Cl1 N2 Sr2 [C2/c] (-1% biaxial strain in the (001) plane) was studied in DFT (PBEsol) (remark: without LO-TO splitting), where its highest Γ-point phonon frequency equals 1297 cm^-1.

Fe3 Ga1 [Immm] (+2% uniaxial strain along [010]) was studied in LDA (VWN), where its total magnetic moment per atom equals 1.66 Bohr magnetons per atom.

Within HSE12, Pd1 Rh1 V1 W1 [Pmmm] is found to have a density of states within about 0.2 eV of the Fermi energy of 0.413 states/eV per atom, a Fermi-surface average of vF of 6.891 10⁵ m/s, a polycrystalline shear modulus in the Voigt-Reuss-Hill approximation of 143.6 GPa, a Young's modulus E in the Hill approximation of 368.4 GPa, a VRH Poisson's ratio of 0.283 and an isotropic aggregate VP of 5.995 km/s.

Ti1 W3 [P2/m] was studied in DFT (PBEsol), where its cell volume per atom equals 15.6 Å³/atom.

Ag1 Ga1 Ge1 Se4 [I4̄] was studied in WC, where its Debye temperature derived from elastic moduli equals 212.9 K.

Within DFT (r2SCAN), ordered Ba₀.₂₅Ca₀.₇₅S [P4/mmm] is found to have an electron effective mass m* of 0.45 m_0.

Within DFT-LDA, NaBiF4 [P4/mmm] is found to have a frequency of the lowest Γ-point optical mode (negative values denote imaginary frequencies) of 130.1 cm^-1.

Al3 In1 P2 Sb2 [Cm] was studied in DFT (r2SCAN), where its enthalpy of formation equals -0.41 eV per atom.